## N diffusion along the Σ9 (221)[1-10] symmetric tilt grain boundary in fcc Ir
r2SCAN meta-GGA results
remark: this method missed its lab check
segregation energy relative to the most stable site in bulk Ir (negative = favourable): -1.14 eV